First-principles data

According to rev-vdW-DF2, alpha-KrF2 has a volume of 19.0 A^3/atom. At the r2SCAN+rVV10 level, Ca2LaY5Te8 (R-3m) shows a ρ_calc of 5.78 g cm⁻³, an E_hull (compound itself excluded from the hull) of 31 meV atom⁻¹, a cohesion energy of 4.82 eV per atom and a DOS at the Fermi level of 0.47 per eV per atom. According to r2SCAN+rVV10, MgAl2B2 (P-3m1) has a shear modulus G of 52 GPa and a Young's modulus E of 132 GPa. According to PBEsol, MgNiZn2Ge (P4/nmm) has a bulk modulus B0 of 85 GPa. According to r2SCAN, the (102) surface plane of LiCuIn2Te4 (I-4) has a surface energy σ of 0.37 J m⁻². At the r2SCAN+rVV10 level, the (21-30) surface plane of Ba3N (P6_3/mcm) shows a surface energy σ of 0.30 J m⁻². According to r2SCAN+rVV10, In3TaSe4 (I-43m) has a volume of 29.4 A^3/atom. According to r2SCAN+U, harmonic, V2Mo3O14 (Pmn21) has a minimum Γ-point optical phonon frequency using r2SCAN with a Hubbard U correction (imaginary modes negative) of 34 cm⁻¹, a max. phonon frequency at q = 0 (r2SCAN+U, without NAC) of 1016 cm⁻¹, a min ωph(q) over cell-doubling q (r2SCAN+U, < 0 if imaginary) of -64 cm⁻¹, a wavenumber of the largest imaginary mode at the r²SCAN+U level (written as negative, 0 if absent) of -64 cm⁻¹ and a maximum phonon frequency (r2SCAN+U) of 1091 cm⁻¹.